Computed values

| Compound | Symmetry | Method | Minimum direct band gap (QSGW) [eV] |
|---|---|---|---|
| Bi2TeS2 | R3m | QSGW | 1.35 |